First-principles data

| Formula | Space group | Case | Method | Remark | Result |
|---|---|---|---|---|---|
| Ir₂Mo₃O₁₂(210) surface | #198 | - | PET-MAD, on structures that it relaxed and DFT didn't | on (210), O next to Ir, H to O | barrier to splitting gaseous H2O by a learned potential, which relaxed the structures 0.75 eV; barrier to splitting adsorbed H2O by a learned potential, which relaxed the structures 1.56 eV; transition-state energy for splitting H2O by a learned potential, which relaxed the structures 0.75 eV; energy of H2O's fragments side by side by a learned potential, which relaxed the structures 0.74 eV |
| Pd2PtAl6 | Immm | (101) surface | PET-MAD, on structures that it relaxed and DFT didn't | on (101), with the saddle 0.36 eV below the gas | barrier to splitting gaseous H2O by a learned potential, which relaxed the structures 0.00 eV |
| TiV₅W₃Ag(001) surface | #129 | - | PET-MAD, on structures that it relaxed and DFT didn't | on (001), next to Ag | barrier to splitting gaseous H2O by a learned potential, which relaxed the structures 0.86 eV; barrier to splitting adsorbed H2O by a learned potential, which relaxed the structures 1.24 eV; transition-state energy for splitting H2O by a learned potential, which relaxed the structures 0.86 eV |
| V5WO12 | Cmmm | (010) surface | PET-MAD, on structures that it relaxed and DFT didn't | on (010), O next to V, H to O | barrier to splitting gaseous H2O by a learned potential, which relaxed the structures 0.35 eV; barrier to splitting adsorbed H2O by a learned potential, which relaxed the structures 1.40 eV; transition-state energy for splitting H2O by a learned potential, which relaxed the structures 0.35 eV; energy of H2O's fragments side by side by a learned potential, which relaxed the structures 0.33 eV |
| Cu4Be | P21/m | (11-2) surface | PET-MAD, on structures that it relaxed and DFT didn't | on (11−2), O next to Be, H to Cu | barrier to splitting gaseous H2O by a learned potential, which relaxed the structures 0.01 eV; barrier to splitting adsorbed H2O by a learned potential, which relaxed the structures 0.52 eV; transition-state energy for splitting H2O by a learned potential, which relaxed the structures 0.01 eV |
| Hf₃SnN₂(0001) surface | #194 | - | PET-MAD, on structures that it relaxed and DFT didn't | on the Hf side of (0001), with the saddle 0.42 eV below the gas | barrier to splitting gaseous H2O by a learned potential, which relaxed the structures 0.00 eV |